We ran r2SCAN on r2SCAN+rVV10 geometries on a free-standing (101) slab of polar orthorhombic (Pca21) ZrO2 with 8 cation layers (polarized along c, with F⁻ and H⁺ adsorbed on the positive and negative surfaces respectively, each at a coverage of 1 per 37 Å²) (remark: not checked against measurements) and found that its surface energy γ (mean of both faces, relative to the crystal and free HF at 0 K) is 1.09 J/m², its total energy referenced to the bulk monoclinic (P21/c) crystal and isolated HF molecules at T = 0 K is 364.4 meV per cation, its ΔE_bulk of the parent phase relative to the m-phase (P21/c) is 50.0 meV per cation and its ΔE_rxn per pair of charges added to the faces (clean-slab reference, HF consumed, exothermic if negative) is -3.769 eV.

When a substrate-free HfO2 film 6 cation layers thick, cut parallel to the (010) plane of the monoclinic P21/c crystal (1 NH3(ads) per side per cell, cell area 26 Å²) is calculated with PBEsol on r2SCAN+rVV10 geometries (remark: not checked against measurements), the surface energy γ (mean of both faces, relative to the crystal and free NH3 at 0 K) is 0.94 J/m², the total energy referenced to the bulk monoclinic (P21/c) crystal and isolated NH3 molecules at T = 0 K is 258.0 meV per cation and the ΔE_ads per NH3 vs. the bare slab (exothermic if negative) is -0.883 eV.

When a substrate-free Hf0.5Zr0.5O2 film 6 cation layers thick, cut parallel to the (001) plane of the monoclinic P21/c crystal (interleaved Hf and Zr planes, top and bottom surfaces each with 1 HCl adsorbed per 27 Å² cell) is calculated with one-shot HSE06 on r2SCAN+rVV10 orbitals and geometries (remark: not checked against measurements), the surface energy γ (mean of both faces, relative to the crystal and free HCl at 0 K) is 0.42 J/m², the total energy referenced to the bulk monoclinic (P21/c) crystal and isolated HCl molecules at T = 0 K is 117.8 meV per cation, the ΔE_bulk of the parent phase relative to the m-phase (P21/c) is 0.1 meV per cation and the ΔE_ads per HCl vs. the bare slab (exothermic if negative) is -1.856 eV.

We ran one-shot HSE06 on r2SCAN+rVV10 orbitals and geometries on a free-standing (112) film of 6 cation layers cut from anatase (I41/amd) TiO2 (with 1 × (O replaced by NH) on each face per 29 Å² cell) (remark: not checked against measurements) and found that its surface energy γ (mean of both faces, relative to the crystal and free NH3 and H2O at 0 K) is 1.43 J/m² and its surface functionalization energy per O replaced by NH (from the bare film, reactant NH3, byproduct H2O, negative if downhill) is 1.038 eV.

We ran one-shot HSE06 on r2SCAN+rVV10 orbitals and geometries on a freestanding (100)-oriented rutile SnO2 (P42/mnm) film 6 cation layers thick (2 adsorbed NH3 per face in a 2×1 cell (30 Å²)) (remark: not checked against measurements) and found that its surface energy γ (mean of both faces, relative to the crystal and free NH3 at 0 K) is 0.14 J/m², its ΔE vs. bulk rutile (P42/mnm) + free NH3 at 0 K is 44.7 meV per cation and its ΔE_ads per NH3 vs. the bare slab (exothermic if negative) is -1.140 eV.

We ran r2SCAN+rVV10 on rescaled PBEsol geometries on a (221)-oriented cobalt disilicide surface (CaF2 type, unreconstructed, vicinal of (111), intact Si-Co-Si terrace layer, lowest-energy edge (PBEsol, midpoint μ), min. CN = 6 at Co, stoichiometric) (remark: not checked against measurements) and found that its surface energy γ is 2.14 J/m².

When the (210) surface of Mo3Si [Pm-3n] (outer planes as cut: Mo/Si/Mo/Mo4Si at depths of 0.0/0.5/1.1/1.6 Å) is calculated with r2SCAN+rVV10//rev-vdW-DF2 (remark: not checked against measurements), the surface energy γ (at mid-range chemical potentials) is 3.17 J/m².